We ran rev-vdW-DF2 on the reaction N2O* → N2* + O* on Rh(111) precovered with 3.0 PF3 per nm² (1.01 nm² cell) (remark: not checked against measurements) and found that its ΔEr (each adsorbed species calculated separately) is -2.57 eV.
When bond cleavage in NH3* to yield NH2* and H* on Ir(211) with an acetylacetonate adlayer of 1.6 ligands nm⁻² (1.82 nm² cell, acac: acetylacetonate) is calculated with rev-vdW-DF2 (remark: not checked against measurements; the layer rearranges into a lower form than its reference; the layer has a lower arrangement that the search missed; the search may have missed a lower arrangement of the layer), the ΔEr (each adsorbed species calculated separately) is -0.44 eV.